We ran Stillinger-Weber (force field) on Cd2ZnS2Se (P3m1) (at 6 GPa) and found that its V/N is 22 Å3/atom.